{"formula": "O at an interstitial site in low-density amorphous InGaZnO4, ρ = 5.24 g cm⁻³", "case": "mean over sites", "xc": "HSE06 (relaxed in HSE06)", "remark": "a learned potential made the glass; not checked against measurements; it may sooner change its charge at most sites; a lower hop is often missed", "lowest single-hop barrier (charge 0, the O-O bond passes to another pair of O) [eV]": 1.46}